DFT results

* NaIBr2 [P63/mmc], Te substituting for Br, 1 in 16: PBEsol net spin moment of the cell 1 μB, largest spin moment on one atom 0.297 μB
* PtAl4Si (platinum aluminum silicide) [P4/mmm], neutral Pt vacancy, 24-atom cell, from the pure elements: optB88-vdW (remark: doubtful: it includes the strain energy of another functional's geometry) defect formation energy 4.38 eV
* GeSb2Te4 [R3m], Cu substituting for Ge, 1 in 4: MACE-MPA-0 (machine-learned potential) (remark: doubtful: it includes the strain energy of another functional's geometry) substitution energy 0.50 eV
* Mg4Zn3 [P6/mmm], In substituting for Mg (14-fold site), 1 in 24: PET-OMAD-S (machine-learned potential) substitution energy 0.08 eV
* Cs2MnF2Cl4 [I4/mmm], neutral H at an interstitial site, 36-atom cell: PBEsol+DMFT largest lasting moment of a d shell in the paramagnet 3.294 μB, largest instantaneous moment of a d shell 3.469 μB
* intermetallic Zr6AuBi2 [P31m], Sc substituting for Zr (11-fold site), 1 in 18: HSE06 substitution energy -0.13 eV
* Ba2Ag4InSn3 [P-4m2], neutral Sn vacancy (5-fold site), 30-atom cell, from the pure elements: r2SCAN defect formation energy 1.63 eV
* ZrNi2Te3 (zirconium nickel telluride) [P21/m]: BEEF-vdW density of states within about 0.4 eV of the Fermi level 0.889 states/eV per atom
* KPtF6 (potassium platinum fluoride) [R-3], (11-20) surface, 3.7 Å film: N12 density of states within about 0.2 eV of the Fermi level 1.753 states/eV per atom
* intermetallic Zr3RhPd2Al3 [P-62m], (10-10) surface, 12.4 Å film: HSE06 calculated band gap 0.00 eV
* BaPt2P2 (barium platinum phosphide) [I4/mmm], neutral Ba vacancy, 25-atom cell, from the pure elements: PBEsol defect formation energy 4.03 eV
* Pb6SbSnS8 [P1], far pair: HSE06 (remark: doubtful: it includes the strain energy of another functional's geometry) interaction energy of the pair (negative for attraction) -0.189 eV